[MACE-MPA-0 (machine-learned potential)] PdRu2Co (space group P4/mmm): C44 = 158.5 GPa, Poisson's ratio νH in the Hill approximation = 0.294, polycrystalline longitudinal elastic wave velocity vl = 6.111 km s⁻¹, isotropic aggregate VS = 3.302 km s⁻¹, ΘD (elastic) = 461.2 K
[SevenNet-0 (machine-learned potential)] Zn2SiS4 (space group I-42d): C44 = 26.14 GPa, Poisson's ratio νH in the Hill approximation = 0.309
[MACE-MPA-0 (machine-learned potential)] TiCaAs2O8 (space group P-3) (remark: doubtful): C44 = 39.82 GPa, Poisson's ratio νH in the Hill approximation = 0.291, polycrystalline longitudinal elastic wave velocity vl = 6.122 km s⁻¹, isotropic aggregate VS = 3.324 km s⁻¹, ΘD (elastic) = 457.2 K
[DFT (r2SCAN)] CdAgCr4Se8 (space group F-43m): C44 = 21.19 GPa, maximum spin magnetic moment on a single atom = 3.056 μB, Poisson's ratio νH in the Hill approximation = 0.382, polycrystalline longitudinal elastic wave velocity vl = 4.123 km s⁻¹, isotropic aggregate VS = 1.800 km s⁻¹, ΘD (elastic) = 215.5 K
[BEEF-vdW] In2Ir (space group Fm-3m): C44 = 31.50 GPa, Poisson's ratio νH in the Hill approximation = 0.357, polycrystalline longitudinal elastic wave velocity vl = 3.633 km s⁻¹, isotropic aggregate VS = 1.713 km s⁻¹, ΘD (elastic) = 203.5 K
[MACE-MPA-0 (machine-learned potential)] Fe2Ni5Zn (space group I4/mmm): C44 = 110.5 GPa, Poisson's ratio νH in the Hill approximation = 0.310, polycrystalline longitudinal elastic wave velocity vl = 5.617 km s⁻¹, isotropic aggregate VS = 2.949 km s⁻¹, ΘD (elastic) = 435.1 K
[MACE-MPA-0 (machine-learned potential)] Ba2NiLi3Si2 (space group P3m1): C44 = 8.34 GPa, Poisson's ratio νH in the Hill approximation = 0.305
[Stillinger-Weber (force field)] ordered Cd0.2Hg0.8Te (space group I-4): C44 = 18.67 GPa, Poisson's ratio νH in the Hill approximation = 0.338, polycrystalline longitudinal elastic wave velocity vl = 2.870 km s⁻¹, isotropic aggregate VS = 1.421 km s⁻¹, ΘD (elastic) = 147.0 K
[PET-OMat-S (machine-learned potential)] SnZrS4 (space group P-4m2): C44 = 28.86 GPa, Poisson's ratio νH in the Hill approximation = 0.238, polycrystalline longitudinal elastic wave velocity vl = 4.210 km s⁻¹, isotropic aggregate VS = 2.468 km s⁻¹, ΘD (elastic) = 281.5 K
[MACE-MPA-0 (machine-learned potential)] Ti4CuAl (space group P4/mmm): C44 = 86.71 GPa, Poisson's ratio νH in the Hill approximation = 0.336, polycrystalline longitudinal elastic wave velocity vl = 6.229 km s⁻¹, isotropic aggregate VS = 3.097 km s⁻¹, ΘD (elastic) = 410.4 K
[PET-OMat-S (machine-learned potential)] In2Ag3 (space group P-3m1): C44 = 21.11 GPa, Poisson's ratio νH in the Hill approximation = 0.396, polycrystalline longitudinal elastic wave velocity vl = 3.185 km s⁻¹, isotropic aggregate VS = 1.320 km s⁻¹, ΘD (elastic) = 159.1 K
[PET-OMAD-S (machine-learned potential)] ZnTa2C (space group R-3m): C44 = 107.6 GPa, Poisson's ratio νH in the Hill approximation = 0.268, polycrystalline longitudinal elastic wave velocity vl = 4.902 km s⁻¹, isotropic aggregate VS = 2.760 km s⁻¹, ΘD (elastic) = 380.2 K
[PET-OMat-S (machine-learned potential)] Sc2PSb (space group P63/mmc): C44 = 67.31 GPa, Poisson's ratio νH in the Hill approximation = 0.270, polycrystalline longitudinal elastic wave velocity vl = 5.392 km s⁻¹, isotropic aggregate VS = 3.025 km s⁻¹, ΘD (elastic) = 358.1 K
[DFT (PBEsol)] ScSbTe (space group P4/nmm): C44 = 26.69 GPa, Poisson's ratio νH in the Hill approximation = 0.285, polycrystalline longitudinal elastic wave velocity vl = 4.251 km s⁻¹, isotropic aggregate VS = 2.332 km s⁻¹, ΘD (elastic) = 266.4 K
[DFT (PBEsol)] MgZrCo2 (space group Fm-3m): C44 = 79.25 GPa, Poisson's ratio νH in the Hill approximation = 0.287, polycrystalline longitudinal elastic wave velocity vl = 5.931 km s⁻¹, isotropic aggregate VS = 3.242 km s⁻¹, ΘD (elastic) = 445.4 K
[MACE-MPA-0 (machine-learned potential)] Sn8Si7C (space group R3m): C44 = 20.73 GPa, Poisson's ratio νH in the Hill approximation = 0.342, estimated Vickers hardness (empirical correlation) = 3.584 GPa, polycrystalline longitudinal elastic wave velocity vl = 4.620 km s⁻¹, isotropic aggregate VS = 2.263 km s⁻¹, ΘD (elastic) = 255.7 K
[MACE-MPA-0 (machine-learned potential)] Ni2CoSi4 (space group R-3m): C44 = 75.81 GPa, Poisson's ratio νH in the Hill approximation = 0.406
[MACE-MPA-0 (machine-learned potential)] VSiC2 (space group P3m1): C44 = 64.51 GPa, Poisson's ratio νH in the Hill approximation = 0.312, polycrystalline longitudinal elastic wave velocity vl = 8.320 km s⁻¹, isotropic aggregate VS = 4.351 km s⁻¹, ΘD (elastic) = 650.6 K
[MACE-MPA-0 (machine-learned potential)] Ta3As4 (space group I4/mmm): C44 = 100.1 GPa, Poisson's ratio νH in the Hill approximation = 0.237, polycrystalline longitudinal elastic wave velocity vl = 5.071 km s⁻¹, isotropic aggregate VS = 2.977 km s⁻¹, ΘD (elastic) = 381.9 K
[DFT-LDA] BaRbP (space group F-43m): C44 = 7.59 GPa, Poisson's ratio νH in the Hill approximation = 0.331, polycrystalline longitudinal elastic wave velocity vl = 3.239 km s⁻¹, isotropic aggregate VS = 1.628 km s⁻¹, ΘD (elastic) = 164.4 K
[PET-OMat-S (machine-learned potential)] GaFeV2N (space group P4/mmm) (remark: doubtful: the cell is unstable against strain in DFT): C44 = 73.50 GPa, Poisson's ratio νH in the Hill approximation = 0.384, polycrystalline longitudinal elastic wave velocity vl = 6.056 km s⁻¹, isotropic aggregate VS = 2.628 km s⁻¹, ΘD (elastic) = 388.6 K
[PET-OMat-S (machine-learned potential)] GaAl5Zr12N6 (space group P-62m): C44 = 94.21 GPa, Poisson's ratio νH in the Hill approximation = 0.237, polycrystalline longitudinal elastic wave velocity vl = 6.400 km s⁻¹, isotropic aggregate VS = 3.760 km s⁻¹, ΘD (elastic) = 487.2 K
[PET-OMAD-S (machine-learned potential)] Zn4ScZr (space group P6_3mc): C44 = 47.08 GPa, Poisson's ratio νH in the Hill approximation = 0.280, polycrystalline longitudinal elastic wave velocity vl = 4.848 km s⁻¹, isotropic aggregate VS = 2.678 km s⁻¹, ΘD (elastic) = 352.0 K
[PET-OMat-S (machine-learned potential)] NiPt2Zr (space group I4/mmm): C44 = 97.15 GPa, Poisson's ratio νH in the Hill approximation = 0.330, polycrystalline longitudinal elastic wave velocity vl = 4.683 km s⁻¹, isotropic aggregate VS = 2.362 km s⁻¹, ΘD (elastic) = 315.3 K